Calculated properties

transition-state theory on HSE06-D3(BJ)//r²SCAN+rVV10 predicts that the reaction O-[C3H9Si]* + Si(NCO)4 → O-Si(NCO)3* + [C3H9Si]NCO at a full inhibitor layer of (dimethylamino)trimethylsilane (bound by SiMe3(NMe2) + H* → SiC3H9* + C2H7N; 2.8 per nm²), less one molecule per cell, on amorphous SiO2 with 4.1 OH per nm² (1.45 nm² cell, gas at 10 Pa) (remark: not checked against measurements; one patch of a glass that a learned potential made; the slab has a lower form; with estimated vibrations) has a common logarithm of the forward reaction rate coefficient (per second, from the adsorbed state) at 250 °C of -13.2.